First-principles data

With r²SCAN+D3(BJ), we obtain for triclinic NbSe2IBr (P-1, No. 2) an enthalpy of formation of -0.91 eV atom⁻¹.
With r2SCAN, we obtain for monoclinic RuFe11Si2 (Cm, No. 8) (short dopant–dopant distance) a DOS near EF (about ±0.4 eV) of 0.603 states/eV per atom, a spin polarization near EF of -33.31 %, a cell spin magnetic moment of 56.93 μ_B, a maximum site-projected spin moment of 2.790 μ_B and an E(pair) − E(isolated defects) of -0.435 eV.
With r²SCAN+rVV10, we obtain for Fe on the Ti site (Fe_Ti) (site 2 of 2) in orthorhombic Ti2HfSiO8 (Cmm2, No. 35) (on 1 of 4 sublattice sites) a ΔE_sub of 6.13 eV.
Calculations on RuNbO4 (P-421m) with SG4 yield an atomic volume of 10.9 Å^3/atom.